| formula | symmetry | system | functional | result |
|---|---|---|---|---|
| AgNiIn | I4mm, tetragonal | (100) face, 6.3 Å thin film | PBEsol | density of states within about 0.2 eV of the Fermi level 0.591 states/eV per atom |
| HfTaC₂ | P4/mmm, tetragonal | (110) face, 9.0 Å thin film | PBEsol | mean distance to the nearest neighbour 2.185 Å; distance between the film's outermost nuclei 6.849 Å; shortest distance between two atoms 2.061 Å |